DFT results

LaCu3As2 in C2/m / DFT-r2SCAN / atomic volume 17.5 Å^3/atom
Li$_4$BiCu$_3$Sb$_6$S$_{14}$ in P3 / DFT-r2SCAN / atomic volume 22.0 Å^3/atom
Li$_2$ScHfN$_3$ in R3m / DFT-r2SCAN / atomic volume 10.4 Å^3/atom
MoB$_2$O$_6$ in Pnma / DFT-r2SCAN / atomic volume 12.5 Å^3/atom